DFT results

1. TlGeSe3 (Aea2): DFT-r2SCAN calculated VBM–CBM gap 1.57 eV
2. WCu4Se5 (No. 113): r2SCAN+rVV10 calculated VBM–CBM gap 0.00 eV
3. Mn5Co2S8 (No. 8): DFT-HSE06 calculated VBM–CBM gap 1.15 eV
4. Nb2O3 (No. 167): DFT-HSE06 calculated VBM–CBM gap 0.00 eV